DFT results

Task: estimate the r²SCAN+rVV10 result for BaTiO3 in the ilmenite (FeTiO3-type) structure (stress-free) (remark: not checked against measurements; the ilmenite-type cell's phonons weren't tested).
Answer: energy with the perovskite phase taken as zero 777.3 meV per formula unit